First-principles data

CuGa3Sb2Te2 (P-4m2) by r2SCAN meta-GGA => formation energy -0.3 eV atom⁻¹
RuRh2 (Immm) by HSE06 hybrid DFT (remark: doubtful: it includes the strain energy of another functional's geometry) => formation energy 0.0 eV atom⁻¹